wurtzite GaN (P63mc), Rh on Ga's site, charge -1, spin 3/2, about C3v symmetry, nucleus: Ga with 4 N at 1.90 to 1.97 Å, 3.19 Å from the atom with the most spin, mean of 3 alike / r²SCAN on HSE06 geometries / e²qQ/h for ⁶⁹Ga -13.1 MHz / Voronoi spin population of the atom 0.006 electrons